With LDA, we obtain for polar orthorhombic (Pca21) HfO2 with Al on 6.25% of the cation sites and Ta on 6.25% of the cation sites ((001) film at -2% biaxial strain, one quasi-random Hf28Al2Ta2O64 cell, single domain, axis 1 the long one and 3 along the polarization as counted from fluorite) (remark: not checked against measurements) a piezoelectric constant e33 of -0.99 C/m², a piezoelectric constant e31 of -1.10 C/m², a piezoelectric constant e32 of -1.50 C/m², a piezoelectric constant e15 of -0.19 C/m² and a piezoelectric constant e24 of 0.68 C/m².

Calculations on subsurface interstitial N under the Ru(10-10) surface (1.4 N atoms/nm², most stable site 2.15 to 4.3 Å deep) with RPBE on rescaled rev-vdW-DF2 geometries (remark: the same calculation in rev-vdW-DF2 missed its lab check on pure metals) yield an absorption energy (N taken from gaseous NH3 minus 3/2 H2, negative if exothermic) of 3.09 eV and an energy relative to N on the surface of 2.63 eV.

Calculations on wurtzite Zn0.67Mg0.33O with Ce on 4.17% of the cation sites and compensating vacancies on 4.17% of the cation sites (stress-free, one quasi-random Zn28Mg16Ce2O48 cell) with LDA (remark: the same calculation in r2SCAN+rVV10 missed its lab check) yield an optical permittivity perpendicular to c of 4.08 and an optical permittivity along c of 4.19.

With transition-state theory on r2SCAN+rVV10, we obtain for the reaction AlCl3(g) → AlCl2* + Cl* (dissociative adsorption; AlCl2 goes to the N atom and Cl to the Ga atom) at two top atoms that surface each other across a trough (bare Ga and bare N) on GaN(10-10) clean surface (1.32 nm² slab cell) (remark: this method missed its lab check on barriers) a log10 of the rate constant of crossing the barrier in s⁻¹ (from the adsorbed state, 700 °C) of 10.9, a log10 of the rate constant of crossing the barrier in s⁻¹ (from the adsorbed state, 900 °C) of 11.1 and a log10 of the rate constant of crossing the barrier in s⁻¹ (from the adsorbed state, 1100 °C) of 11.3.

With PBE0-D3(BJ)//ωB97X-D3(BJ), we obtain for the gas-phase dissociative electron attachment e⁻ + Mg(OH)(OiPr) → Mg(OiPr) + OH⁻ (remark: not checked against measurements) a thermochemical threshold energy at 0 K of 2.78 eV.

Calculations on atomic H on the stepped Mo(321) surface (most favorable site, 1.8 H atoms nm⁻²) with rev-vdW-DF2 yield a largest displacement of a host atom of 0.08 Å and a strain energy of the host lattice of 0.05 eV.

Calculations on substitutional Fe on the Si site at a perfect screw dislocation in Si (Fd-3m, No. 227) (Burgers vector 1/2⟨110⟩, line along ⟨110⟩, core structure: glide set, reconstructed with a double period, one defect per 15.4 Å of line) with HSE06 on r2SCAN geometries (remark: the same calculation in r2SCAN missed its lab check) yield a binding energy to the dislocation (positive if they attract, Fermi level at mid-gap, charge 0 at the core and -1 in the bulk) of 1.29 eV, a binding energy to the dislocation (positive if they attract, charge 0) of 1.47 eV and a binding energy to the dislocation (positive if they attract, charge -1) of 1.07 eV.

Calculations on a free-standing 0.63 nm thick (110) film of RuAl (Pm-3m) (3 atomic layers, with 7.9 N atoms/nm² adsorbed in an ordered layer on the top face, 300 K, current along [001]) with r2SCAN (remark: not checked against measurements) yield a ballistic conductance per width (Fermi level shifted by -0.2 eV) of 8.09 G₀/nm, a ballistic conductance per width (Fermi level shifted by -0.1 eV) of 8.05 G₀/nm, a ballistic conductance per width (Fermi level shifted by +0.1 eV) of 4.68 G₀/nm and a ballistic conductance per width (Fermi level shifted by +0.2 eV) of 5.49 G₀/nm.

Calculations on Co (P63/mmc) (under a constant hydrostatic pressure of 8 GPa, in tension along [2-1-10], other stresses relaxed, stress and strain counted from the hydrostatic state) with PBEsol yield a stiffness of the softest long-wavelength acoustic wave (at 7.5% tensile strain) of 23.7 GPa.

Calculations on one Co atom on free-standing monolayer 1H-MoSe2 with two Se vacancies, one in each face and as close as they can be with RPBE on r2SCAN+rVV10 geometries (remark: the same calculation in r2SCAN+rVV10 missed its lab check) yield a binding energy (at its deepest site, against the free atom, positive if bound) of 2.73 eV, an energy relative to the free atom (at the transition state for passing through) of -1.63 eV, an energy relative to an adatom on the pristine sheet (at its deepest site) of -1.15 eV and an energy relative to an adatom on the pristine sheet (at the transition state for passing through) of -0.05 eV.

Calculations on the aqueous cleavage of the Si-N bond of Si(NH2)3-N(CH3)SiH3 (a cluster model of SiCN) by HF with H3O⁺ (3 further explicit waters, etchant at 1 mol/L, its parts already together, associative path) with LC-ωPBE-D3(BJ)/SMD//B3LYP-D4 (remark: this method missed its lab check; the change with temperature is unreliable; probably overstates the barrier, as another protonated group would leave first; a lower path may exist; ωB97M-V's Si-N barriers are far below those from measured etch rates) yield a log10 of the Eyring rate per bond in s⁻¹ (80 °C, 1 mol/L of preassociated etchant) of 6.2.

Calculations on a C atom (bonded to H and 2 C; one of 4 alike) of intact adsorbed benzotriazole on amorphous HfO2 with 6.7 OH per nm² (coverage 0.84 per nm²) with PBEsol ΔSCF on r2SCAN+rVV10 geometries (remark: not checked against measurements; one small patch, and a learned potential made the glass) yield a core-level C 1s binding-energy shift (relative to C bonded to H and 2 C in gaseous benzotriazole, 1.38 and 1.40 Å from its heavy neighbours) of -0.82 eV.